| formula | system | method | result |
|---|---|---|---|
| gaseous NbF5(SMe2) | name: (dimethyl sulfide)pentafluoroniobium | ωB97M-V//ωB97X-D3(BJ) | negative of the cation's reorganisation energy from the neutral geometry (cation fragments into a loose complex) -1.24 eV; ΔE_relax (anion, neutral geometry → anion geometry) -0.76 eV |
| gaseous ScCp2(SH) | name: bis(cyclopentadienyl)(sulfanyl)scandium | ωB97M-V//ωB97X-D3(BJ) | positive-ion energy change on relaxing from the neutral's geometry -0.59 eV; ΔE_relax (anion, neutral geometry → anion geometry) -0.19 eV |